DFT results

With PBEsol, we obtain for the point defect H_i^0 in tin germanide (SnGe6) (No. 166) (42 atoms/cell) a N(E) within ~0.4 eV of EF of 0.119 states/eV per atom. Calculations on the point defect N_i^0 in lanthanum chromium carbide (La2Cr2C3) (No. 12) (28 atoms/cell) with r2SCAN+SOC yield a N(E) within ~0.4 eV of EF of 0.625 states/eV per atom.